Cs₂Cd₅Sb₄ (Cmcm)
functional: r2SCAN+rVV10
shear modulus: 18 GPa
Young's modulus: 45 GPa

Li3Ti4O8 (R-3m)
functional: DFT-r2SCAN
shear modulus: 81 GPa
Young's modulus: 201 GPa

Y₂PaRu₂ (C2/c)
functional: isotropic Eliashberg theory in PBEsol
superconducting temperature by isotropic Eliashberg theory: 12.8 K

Mg₂SnGeN₄ (Pmn2₁)
functional: DFT-r2SCAN
lattice thermal conductivity along a at 300 K by the Boltzmann equation in r2SCAN: 58.93 W/(m K)
lattice thermal conductivity along b at 300 K by the Boltzmann equation in r2SCAN: 42.28 W/(m K)
lattice thermal conductivity along c at 300 K by the Boltzmann equation in r2SCAN: 55.00 W/(m K)
free path beyond which half of the heat is carried at 300 K by the Boltzmann equation in r2SCAN: 390.7 nm
mean lattice thermal conductivity with one isotope of each element at 300 K by the Boltzmann equation in r2SCAN: 57.50 W/(m K)
share of the heat-carrying phonons' scattering that is by four-phonon collisions at 300 K by the Boltzmann equation in r2SCAN: 2.1 %

strontium carbodiimide (Pnnm)
functional: DD-r2SCANH with spin-orbit coupling
theoretical band gap: 6.12 eV

IrSi2 (Cmce)
functional: rev-vdW-DF2
formation energy: -0.37 eV/atom

(130) BeGeN₂ surface (Pmc2₁)
functional: DFT-r2SCAN
ionization potential: 5.97 eV

Ru2SiO4 (Fd-3m)
functional: r2SCANh
volume: 10.2 Å³/atom

Zr2NiAs2 (P63/mmc)
functional: phonons alone in r2SCAN, at 300 K
mean free path of electrons at 300 K in r2SCAN: 11.8 nm

MgZnSc₆Ti₈N₁₆ (Pmm2)
functional: DFT-r2SCAN
ratio of the second-greatest to the greatest of the three principal plasma energies: 0.96
share of sunlight that a flat surface absorbs: 57 %
transmittance of daylight through a film 10 nm thick: 63 %
plasmonic quality −ε1/ε2 at 633 nm: 0.00
reflectance at 633 nm: 19 %
contrast of the reflectance between polarisations at 633 nm: 3 points

Cs₂AlTi₂BO₈ (I4̄2d)
functional: DFT-r2SCAN
magnetic moment: 0.00 μB/atom

wurtzite germanium carbide (P6₃mc), temperature: 300
functional: Boltzmann equation in r2SCAN
mean lattice thermal conductivity in r2SCAN at 300 K: 237.8 W/(m K)
lattice thermal conductivity in its worst direction at 300 K by the Boltzmann equation in r2SCAN: 230.22 W/(m K)
ratio of the best direction's lattice thermal conductivity to the worst's at 300 K by the Boltzmann equation in r2SCAN: 1.05
mean width of the phonons, as a share of their frequency, at 300 K by the Boltzmann equation in r2SCAN: 0.06 %
share of the lattice thermal conductivity that is tunnelling between modes at 300 K by the Boltzmann equation in r2SCAN: 0.01 %

Mn₄Al₅Si₃ (P4mm)
functional: r2SCAN+rVV10
remark: the magnetic order is undecided
magnetic moment: 0.19 μB/atom

GaAlTeSe (P63mc)
functional: r2SCAN+rVV10
shear modulus: 17 GPa
Young's modulus: 43 GPa

spinel MgRh₂O₄
functional: DFT-HSE06
theoretical least direct gap: 3.10 eV

Bi₂CoFeO₆ (R3)
functional: DFT-HSE06
largest atomic moment: 3.93 μB
magnetisation: 0.00 T
lead of parallel spins over the best other order: -10 meV per magnetic atom

Zr₂Se₃ (R3̄c)
functional: DFT-r2SCAN
shear modulus: 38 GPa
Young's modulus: 98 GPa

vanadium trifluoride oxide (P4̄2₁m)
functional: DFT-r2SCAN
electronic permittivity by r2SCAN: 2.61

α-silver antimony disulfide (C2/c)
functional: r2SCAN+rVV10
formation energy: -0.26 eV/atom
expt.: AgSbS2 (phase not stated): formation enthalpy = -103 kJ/mol (298 K, EMF)

Lu3As2Se (Immm)
functional: DFT-r2SCAN
bulk modulus: 88 GPa

CsNbTe₂ (P6₃/mmc)
functional: r2SCAN+rVV10
formation energy: -0.77 eV/atom

Pt₇Al₃O₆ (P3m1)
functional: DFT-r2SCAN
formation energy: -1.59 eV/atom

AlSiCN (R3m)
functional: DFT-r2SCAN
volume: 10.4 Å³/atom

HoHg₃ (P6₃/mmc)
functional: DFT-r2SCAN
volume: 23.0 Å³/atom